compound & case & method & remark & result \\
\hline
initially bare ZrN(100), after adsorbing 4.8 Cl per nm² & reaction 1/2 Cl2(g) → Cl(surface), 0.84 nm² cell & RPBE//r²SCAN+rVV10 & not checked against measurements & mean reaction energy between zero coverage and this coverage -2.66 eV; average reaction energy from 2.4 per nm² to this coverage -2.48 eV \\
4H-SiC(000$\bar{1}$) (top C atoms each bonded to one H) after replacing 12.2 H/nm² with I & reaction H(surface) + HI(g) → I(surface) + H2(g), surface area of 0.98 nm² per cell & rev-vdW-DF2//r²SCAN+rVV10 & r2SCAN+rVV10 missed its lab check on metals; a rebuilt layer, which a real surface needn't reach; on the hexagonally stacked one of this polytype's two terraces & mean reaction energy between zero coverage and this coverage 1.58 eV; average reaction energy from 9.2 per nm² to this coverage 1.71 eV \\
I/InP(110) with 12.2 I atoms nm⁻² adsorbed on the originally clean surface & reaction HI(g) → I(surface) + 1/2 H2(g), surface area of 1.47 nm² per cell & r²SCAN+rVV10 & this method missed its lab check on metals; a lower structure may exist; a rebuilt layer, which a real surface needn't reach & mean reaction energy between zero coverage and this coverage -0.94 eV \\
Si(111)(2×2) + 3.9 I/nm², adsorbed on the bare adatom–rest-atom surface & reaction I(g) → I(surface), surface area of 1.53 nm² per cell & rev-vdW-DF2//r²SCAN+rVV10 & r2SCAN+rVV10 missed its lab check on metals; a rebuilt layer, which a real surface needn't reach & mean reaction energy between zero coverage and this coverage -2.97 eV \\
(10$\bar{1}$0) face of beta-Si$_3$N$_4$, initially pristine, after hydrogen adsorption to a coverage of 13.6 atoms per nm² & reaction 1/2 H2(g) → H(surface), surface area of 1.32 nm² per cell & r²SCAN+rVV10 & not checked against measurements; a rebuilt layer, which a real surface needn't reach & mean reaction energy between zero coverage and this coverage -0.94 eV; average reaction energy from 9.1 per nm² to this coverage 0.29 eV \\
initially bare Pd(111), after adsorbing 1.3 Br per nm² & reaction 1/2 Br2(g) → Br(surface), 0.79 nm² cell & r²SCAN+rVV10 & this method missed its lab check; its electronic state is in doubt; r2SCAN+rVV10's magnetism here may be an artefact & mean reaction energy between zero coverage and this coverage -2.15 eV \\
fluorinated h-La$_2$O$_3$(0001) with F, rearranged, at 6.7 adsorbed HF per nm² & reaction HF(g) → HF(surface, split or whole), surface area of 1.20 nm² per cell & RPBE//r²SCAN+rVV10 & not checked against measurements; a rebuilt layer, which a real surface needn't reach & mean reaction energy between zero coverage and this coverage -1.13 eV; average reaction energy from 5.0 per nm² to this coverage -1.34 eV \\
initially clean Ru(10$\bar{1}$0) after adsorption of 6.5 Br atoms per nm² & reaction HBr(g) → Br(surface) + 1/2 H2(g), surface area of 0.92 nm² per cell & RPBE//r²SCAN+rVV10 & r2SCAN+rVV10 missed its lab check; r2SCAN+rVV10's magnetism here may be an artefact & mean reaction energy between zero coverage and this coverage -1.26 eV \\
Cl/In$_{0.5}$Ga$_{0.5}$As(110) with 8.2 Cl atoms nm⁻² adsorbed on the originally clean surface & reaction Cl(g) → Cl(surface), surface area of 1.46 nm² per cell & r²SCAN+rVV10 & this method missed its lab check on metals; a rebuilt layer, which a real surface needn't reach; the alloy is an ordered stand-in & mean reaction energy between zero coverage and this coverage -3.14 eV \\
H-terminated Ge(111) (one H per top Ge atom) with 4.8 H per nm² replaced by Cl & reaction H(surface) + HCl(g) → Cl(surface) + H2(g), surface area of 1.25 nm² per cell & r²SCAN+rVV10 & this method missed its lab check on metals & mean reaction energy between zero coverage and this coverage -0.68 eV; average reaction energy from 2.4 per nm² to this coverage -0.62 eV \\
bare ZrO$_2$(001) (monoclinic, rearranged, 11.2 HCl adsorbed per nm²) & reaction HCl(g) → HCl(surface, split or whole), surface area of 1.07 nm² per cell & HSE06//r²SCAN+rVV10 & not checked against measurements; a rebuilt layer, which a real surface needn't reach & mean reaction energy between zero coverage and this coverage -0.94 eV; average reaction energy from 8.4 per nm² to this coverage -0.29 eV \\
α-quartz SiO2(10-10) with 7.6 vicinal silanols per nm², after adsorbing 6.1 HF per nm² & reaction HF(g) → HF(surface, split or whole), surface area of 1.31 nm² per cell & HSE06//r²SCAN+rVV10 & not checked against measurements & mean reaction energy between zero coverage and this coverage -0.67 eV; average reaction energy from 4.6 per nm² to this coverage -0.58 eV \\
initially bare MgO(100), after adsorbing 2.8 HBr per nm² & reaction HBr(g) → HBr(surface, split or whole), 1.41 nm² cell & RPBE//r²SCAN+rVV10 & not checked against measurements; a rebuilt layer, which a real surface needn't reach & average reaction energy from 0.7 per nm² to this coverage -0.88 eV \\
rearranged bare C54-TiSi$_2$(001) carrying 5.1 adsorbed F per nm² & reaction F(g) → F(surface), surface area of 1.57 nm² per cell & RPBE//r²SCAN+rVV10 & not checked against measurements; a rebuilt layer, which a real surface needn't reach & mean reaction energy between zero coverage and this coverage -5.16 eV \\
initially clean Au(100) after adsorption of 0.7 S atoms per nm² & reaction 1/2 S2(g) → S(surface), surface area of 1.34 nm² per cell & rev-vdW-DF2//r²SCAN+rVV10 & r2SCAN+rVV10 missed its lab check & mean reaction energy between zero coverage and this coverage -1.31 eV \\
initially bare tetragonal SrTiO3(001), SrO-ended, after replacing 5.0 O per nm² by 2 Br each & reaction O(surface) + Br2(g) → 2 Br(surface) + 1/2 O2(g), 1.21 nm² cell & RPBE//r²SCAN+rVV10 & not checked against measurements; a rebuilt layer, which a real surface needn't reach & mean reaction energy between zero coverage and this coverage -0.69 eV \\